DFT results

Task: estimate the PET-OMat-S (machine-learned potential) result for ordered In$_{0.5}$Al$_{0.5}$As (P3m1).
Answer: formation energy -0.33 eV/atom

Q: What does PET-MAD-S 1.6 (machine-learned potential) give for cubic BaZrO3 (Pm-3m) (+2.4% uniaxial strain along [111])?
A: The energy relative to the unstrained cell is 5.582 meV/atom and the uniaxial stress, positive in tension is 4.998 GPa.

Task: estimate the PET-OMat-S (machine-learned potential) result for BaSrBiCl (P4/mmm).
Answer: elastic constant C44 8.91 GPa, Poisson's ratio (Hill average) 0.266, longitudinal speed of sound in a polycrystal 2.966 km/s, transverse speed of sound in a polycrystal 1.675 km/s and elastic Debye temperature 163.3 K

Task: estimate the DFT (LDA) result for Sc$_{2}$GaBiO$_{6}$ (Cm).
Answer: volume 11.5 Å³/atom

Q: What does DFT (r2SCAN) give for ordered TiVSi$_{1.5}$Ge$_{0.5}$ (Pmmm)?
A: The density of states within about 0.2 eV of the Fermi level is 0.584 states/eV per atom.

Task: estimate the DFT-PBE result for HfWN$_{2}$ (P-3m1) (+1% (10-10) biaxial strain, out-of-plane dimension fixed).
Answer: density of states within about 0.2 eV of the Fermi level 0.215 states/eV per atom and mean Fermi velocity 4.146 10⁵ m/s

Task: estimate the PET-OMAD-S (machine-learned potential) result for Pb4Te2SeS (Cm).
Answer: lowest optical phonon at the zone centre (negative if imaginary) 13.52 cm⁻¹

Q: What does PBE+U give for Cu$_{2}$MnF$_{4}$ (P4$_{1}$22)?
A: The volume is 15.1 Å³/atom.